r2SCAN+rVV10 gives a single Ti adatom on Os(0001) a closest Os separation at the energetically most favourable adsorption site of 2.45 angstrom, an elevation above the unadsorbed surface's outermost atom at the energetically lowest site of 1.85 angstrom, a Bader charge at the lowest-energy site of 1.21 e, a magnitude of the adatom's Hirshfeld magnetic moment (spin only) at the lowest-energy site of 0.00 μB and a hcp−fcc hollow-site energy difference of -0.380 eV.